Relaxed structures from a DFT study of Sc on Si's site next to interstitial O in SiC (P63mc); 4H polytype, on the quasi-cubic site of Si

They can include metastable forms, forms that only their symmetry keeps from distorting, and reference structures, such as a clean host or a free molecule. Many lattices were held, and may come from another functional. Learned potentials proposed many of the starting structures, and made any amorphous part.

A supercell with the defect (80 C, 1 O, 1 Sc and 79 Si atoms, net moment 1 μB), relaxed in HSE06:
161
Lattice="-6.1558 10.6622 0 7.6948 -2.6655 -10.0772 -12.3116 -5.3311 0" pbc="T T T"
Si 4.613 -2.655 -10.068
Si -6.148 -0.002 -10.076
Si -1.558 2.643 -10.058
Si -7.685 2.67 -10.076
Si 1.547 2.656 -10.068
Si -3.104 5.324 -10.058
Si -1.54 -2.664 -10.029
C -6.156 -5.332 -8.189
C -3.085 -5.348 -8.201
C -7.702 -2.662 -8.194
C -4.639 -2.662 -8.203
C 1.566 -2.655 -8.212
C 4.627 -2.661 -8.188
C -9.23 0.007 -8.196
C -6.156 0 -8.187
C -3.097 0.008 -8.207
C 0.021 0.02 -8.211
C 3.083 0.005 -8.191
C -10.768 2.658 -8.2
C -7.691 2.667 -8.188
C -4.621 2.663 -8.19
C -1.546 2.66 -8.177
C 1.546 2.674 -8.188
C -6.156 5.312 -8.207
C -3.085 5.328 -8.177
C 0.004 5.33 -8.219
C -1.538 -2.663 -8.094
Si -4.624 -6.232 -7.557
Si -6.172 -3.554 -7.556
Si -3.146 -3.591 -7.554
Si 0.071 -3.589 -7.572
Si -7.695 -0.888 -7.56
Si -4.62 -0.893 -7.559
Si 1.544 -0.884 -7.566
Si 4.618 -0.887 -7.557
Si -1.535 -0.808 -7.572
Si -9.228 1.78 -7.561
Si -6.156 1.776 -7.556
Si 0.007 1.79 -7.556
Si 3.076 1.781 -7.557
Si -7.697 4.444 -7.559
Si -1.539 4.441 -7.564
Si 1.543 4.451 -7.568
Si -3.064 7.11 -7.557
Si 0.006 7.101 -7.57
Si -3.09 1.776 -7.549
Si -4.622 4.433 -7.549
C -1.526 -0.612 -5.752
C -5.91 6.984 -5.752
C -7.699 -6.224 -5.665
C -3.315 -3.689 -5.72
C -6.223 -3.557 -5.663
C -9.252 -3.548 -5.664
C -10.761 -0.864 -5.672
C -7.7 -0.887 -5.663
C -4.62 -0.896 -5.661
C 1.543 -0.884 -5.669
C -12.298 1.756 -5.676
C -9.225 1.78 -5.666
C -6.159 1.775 -5.66
C -3.102 1.804 -5.656
C 0.029 1.837 -5.666
C -10.807 4.386 -5.665
C -7.7 4.448 -5.661
C -4.603 4.41 -5.657
C -1.534 4.442 -5.668
C -3.013 7.108 -5.668
Sc -1.517 -2.651 -5.323
Si -3.081 0.033 -5.057
Si 0.025 0.071 -5.06
Si -6.127 5.315 -5.057
Si -4.543 7.987 -5.06
Si -9.231 -5.325 -5.045
Si -6.166 -5.337 -5.048
Si -7.728 -2.662 -5.039
Si -4.682 -2.69 -5.049
Si -10.762 -2.629 -5.043
Si -9.227 0.013 -5.041
Si -6.158 -0.001 -5.04
Si -10.777 2.635 -5.042
Si -13.813 2.662 -5.049
Si -7.692 2.669 -5.04
Si -4.62 2.664 -5.038
Si -1.541 2.669 -5.048
Si -9.287 5.289 -5.05
Si -3.072 5.33 -5.049
Si 0.002 5.326 -5.044
O -0.85 -2.268 -3.449
C -9.213 -5.318 -3.153
C -12.316 -0.01 -3.151
C -3.069 -0.017 -3.153
C 0.082 0.108 -3.152
C -13.8 2.659 -3.159
C -4.616 2.666 -3.15
C -1.543 2.659 -3.154
C -12.323 5.319 -3.155
C -6.163 5.348 -3.153
C -3.081 5.332 -3.155
C -4.481 8.015 -3.153
C -7.733 -2.658 -3.146
C -4.728 -2.687 -3.148
C -10.757 -2.616 -3.15
C -9.228 0.014 -3.148
C -6.159 0.001 -3.145
C -10.779 2.626 -3.149
C -7.691 2.667 -3.145
C -9.305 5.244 -3.149
C -8.102 7.76 -2.956
Si -10.716 -4.366 -2.521
Si -7.689 -4.435 -2.524
Si -12.317 -1.777 -2.522
Si -6.215 -1.777 -2.515
Si -3.281 -1.754 -2.468
Si -9.238 -1.746 -2.507
Si -13.846 0.887 -2.526
Si -10.776 0.869 -2.51
Si -7.694 0.894 -2.512
Si -4.615 0.895 -2.523
Si -1.522 0.886 -2.516
Si -12.291 3.545 -2.523
Si -9.26 3.5 -2.516
Si -15.294 3.566 -2.521
Si -6.147 3.554 -2.522
Si -3.076 3.555 -2.525
Si -7.774 6.031 -2.468
Si -10.805 6.198 -2.514
Si -4.608 6.237 -2.518
Si -5.834 9.07 -2.493
C -6.141 8.892 -0.663
C -10.757 -4.435 -0.628
C -12.314 -1.78 -0.626
C -9.235 -1.765 -0.605
C -6.169 -1.775 -0.621
C -13.853 0.891 -0.632
C -10.772 0.878 -0.608
C -7.698 0.888 -0.608
C -4.611 0.895 -0.631
C -1.536 0.886 -0.623
C -9.239 3.539 -0.622
C -15.371 3.56 -0.625
C -12.309 3.554 -0.63
C -6.148 3.556 -0.631
C -3.075 3.556 -0.628
C -13.846 6.22 -0.631
C -10.776 6.216 -0.616
C -7.705 6.179 -0.593
C -4.618 6.223 -0.625
C -9.272 8.895 -0.592
Si -12.305 -5.319 -0.003
Si -10.774 -2.664 0
Si -7.701 -2.672 -0.003
Si -12.322 -0.003 -0.005
Si -6.149 0.005 -0.008
Si -16.911 2.663 -0.003
Si -10.783 2.66 -0.003
Si -7.687 2.669 -0.007
Si -4.613 2.668 -0.004
Si -1.539 2.666 -0.001
Si -12.316 5.326 0.001
Si -3.078 5.332 -0.005
Si -7.706 7.988 -0.041
